First-principles data

Within r2SCAN, Zn3TeO6 (R3, rhombohedral) is found to have a powder SHG coefficient of 1.70 pm/V, a maximum second-order NLO coefficient d for co-polarized fundamental and SH waves of 2.40 pm/V and a Miller's delta of 0.050 pm/V.
Y3CuSiSe7 (P63) was studied in r2SCAN, where its powder SHG coefficient equals 4.97 pm/V, its maximum second-order NLO coefficient d for co-polarized fundamental and SH waves equals 9.10 pm/V and its Miller's delta equals 0.015 pm/V.
SiO2 (Cc, monoclinic) was studied in r2SCAN, where its powder SHG coefficient equals 0.27 pm/V, its maximum second-order NLO coefficient d for co-polarized fundamental and SH waves equals 0.45 pm/V and its Miller's delta equals 0.178 pm/V.
Within r2SCAN, MoP2O8 (P2_12_12, orthorhombic) is found to have a powder SHG coefficient of 0.75 pm/V, a maximum second-order NLO coefficient d for co-polarized fundamental and SH waves of 1.03 pm/V and a Miller's delta of 0.099 pm/V.